Calculated properties

| formula | space group | case | theory | remark | result |
|---|---|---|---|---|---|
| CoAg2Al3 | P3m1 | - | MACE-MPA-0 (machine-learned potential) | - | Hill shear modulus 37.47 GPa; Young's modulus (Voigt–Reuss–Hill average) 100.1 GPa; second-order elastic constant C11 147.1 GPa; second-order elastic constant C12 78.19 GPa; second-order elastic constant C13 68.45 GPa; second-order elastic constant C33 198.4 GPa |
| YFeAsS | P4/nmm, no. 129 | antiferromagnetic order between adjacent (100) planes | WC | - | density of states within about 0.4 eV of the Fermi energy 0.736 states/eV per atom; largest atomic spin magnetic moment 1.916 μB |
| high-temperature hexagonal cesium copper trichloride | - | with the lattice vectors of CsCuBr3 | GGA-PBEsol | - | mean nearest-neighbour (NN) spacing 2.684 Å; Cl-site bond length averaged over the 2 nearest neighbours 2.439 Å |
| Ga4P2AsSb | P-42m, no. 111 | with the lattice vectors of In4P2AsSb | GGA-PBE | doubtful | second-order elastic constant C44 27.66 GPa; isotropic Poisson ratio (VRH) 0.006; longitudinal sound velocity vl (polycrystalline) 3.673 km/s; shear sound speed (polycrystalline) 2.589 km/s; Debye temperature from elastic constants 270.3 K |